DFT results

crystal	space group	case	theory	remark	result
GeIr2Pt2Si3	Pm	keeping the Pt2Ni2GeSi3 lattice	PBE	-	density of states N(E) averaged over approximately E_F ± 0.2 eV 0.158 states/eV per atom
MnVAs2Br2	Pm	at 0.5 GPa	PBE	doubtful	density of states N(E) averaged over approximately E_F ± 0.2 eV 0.395 states/eV per atom; near-E_F spin polarization 10.54 %
NiSi2	Fm-3m	+1.2% biaxial strain in the (001) plane	PBEsol	-	density of states N(E) averaged over approximately E_F ± 0.2 eV 0.306 states/eV per atom; average band velocity magnitude at E_F 6.800 10⁵ m/s
In3Al2N4Sb	Cm	-	PBEsol	-	density of states N(E) averaged over approximately E_F ± 0.2 eV 0.146 states/eV per atom